Simulation summary

Compound; Space group; Method; Result
CsK2VCl6; R3; HSE06; calculated band gap 3.14 eV
Co2 Pd5 Pt5; C2/m, No. 12; r²SCAN; "sizes of spin moments (with spin-orbit coupling, Co) 2.30 μB; sizes of spin moments (with spin-orbit coupling, Pd) 0.26 μB; sizes of spin moments (with spin-orbit coupling, Pt) 0.31 μB; net spin moment (with spin-orbit coupling) 7.12 μB per formula unit"
Cu3 Ni2 Rh1; P21/m, No. 11; r²SCAN; states at the Fermi level 0.81 per eV per atom
K8Rh3O8; C2/m; r²SCAN; "mean Bader basin volume (K) 20.9 Å³; mean Bader basin volume (Rh) 28.0 Å³; mean Bader basin volume (O) 17.9 Å³"
Na1 P2 S6 V1; Fdd2, No. 43; r²SCAN; "electron mass (along a) 20 m_e; electron mass (along c) 36 m_e"
Ti2Fe2Ni2GaAl; P-4m2; r²SCAN; "absorption of a small sphere in water (400 to 700 nm) 10 μm²/μm³; absorption of a small sphere in water (700 to 1350 nm) 5.3 μm²/μm³"
In2 Sc1 Zn1; Cmcm, No. 63; r²SCAN; "colour CIELAB (L*) 84; colour CIELAB (a*) -2; colour CIELAB (b*) 8; colour CIELAB (C*) 8"
As3 Rh4 Ti1 Y2; P-4m2, No. 115; r²SCAN; formation energy -1.05 eV/atom
B6 Sc1 Zr2; P6/mmm, No. 191; r²SCAN; "interband ε2 (3 eV) 15; interband ε2 (5 eV) 8.2"
C3 Cs1 N3 Se3; C2/c, No. 15; r²SCAN+rVV10; volume 22.6 Å³/atom
Ga1 Ni1 S7 Sm3; P63, No. 173; r²SCAN; "electrons per atom (filled shells, Sm 5d) 1.8; electrons per atom (filled shells, Ni 3d) 8.5; band centre from the valence band top (filled shells, Ni 3d) -2.21 eV; electrons per atom (filled shells, Ga 4s) 0.9; band centre from the valence band top (filled shells, Ga 4s) -7.85 eV; electrons per atom (filled shells, Ga 4p) 1.7"
Be1 Mg1 O2; Pna21, No. 33; r²SCAN; "mean Bader basin volume (Mg) 4.9 Å³; mean Bader basin volume (Be) 1.4 Å³; mean Bader basin volume (O) 14.9 Å³"
Pd2 S4 Sr1; P21/m, No. 11; r²SCAN; bulk modulus 56 GPa
Cr3 W1; Fm-3m, No. 225; r²SCAN; "nearest neighbours (Cr–Cr) 2.59 Å; nearest neighbours (W–Cr) 2.59 Å"
Ca3Pd2Ag2; Cmmm; r²SCAN; "nearest neighbours (Pd–Pd) 2.73 Å; nearest neighbours (Pd–Ag) 2.75 Å; nearest neighbours (Ca–Pd) 2.89 Å; nearest neighbours (Ca–Ag) 3.19 Å"
Ba1 Ga3 Mg9; C2/m, No. 12; r²SCAN; "reflectance (450 nm) 76 %; reflectance (550 nm) 76 %; reflectance (633 nm) 76 %; reflectance (650 nm) 76 %"